DFT results

According to r2SCAN+rVV10, one Mo atom on free-standing monolayer h-BN with a single B vacancy, at 2% biaxial tension (where the adatom comes to rest) has an atoms-in-molecules (AIM) charge on Mo of 1.43 e, a Hirshfeld magnetic moment of Mo of 2.56 μ_B, a net magnetic moment (spin) of 3 μ_B and a distance of closest approach between Mo and N atoms of 1.94 Å.
At the ωB97M-V/SMD//B3LYP-D4 level, the aqueous cleavage of the Si-N bond of SiH(NH2)2-NHSiH3 (a cluster model of hydrogen-rich nitride or polysilazane) by F⁻ (3 further explicit waters, etchant at 1 mol/L, associative path) (remark: this method missed its lab check; the change with temperature is unreliable; ωB97M-V's Si-N barriers are far below those from measured etch rates) shows an activation free energy at 80 °C (largest rise from the reactants or any earlier minimum) of 79.8 kJ/mol and a log10(k$_{Eyring}$/s⁻¹) per bond at 80 °C with 1 mol/L etchant of 1.1.
At the LAK on r2SCAN geometries level, the O atom (of those within 4 Å) whose 1s level changes most at interstitial H (charge -1) in amorphous phase of In-Ga-Zn-O with 1:1:2 cation stoichiometry (remark: such values missed their lab check; a learned potential made the glass; some sites include a lasting rearrangement of the glass; most sites probably have a lower form) shows a mean magnitude of the ¹⁷O quadrupolar coupling constant C_Q over 21 sites of 2.82 MHz, a smallest absolute ¹⁷O quadrupole coupling constant C_Q among 21 sites of 1.09 MHz, a maximum magnitude of the ¹⁷O quadrupolar coupling constant C_Q over 21 sites of 4.57 MHz, a ¹⁷O NQCC (C_Q) magnitude scatter (1σ, N = 21 sites) of 0.86 MHz, a 5-site mean of the magnitude of C_Q = eQV_zz/h for O-17 bound to 2 In and 2 Zn of 2.44 MHz and a size of the quadrupole coupling C_Q of ¹⁷O (mean over the 4 sites where it's bonded to 1 In, 1 Ga and 2 Zn) of 2.83 MHz.
At the PBE0-D3(BJ)//ωB97X-D3(BJ) level, the gas-phase dissociative electron attachment e⁻ + SiF2(OSiH3) → SiF(OSiH3)⁻ + F (remark: not checked against measurements) shows a minimum energy thermochemically required for the reaction at 0 K of 4.19 eV.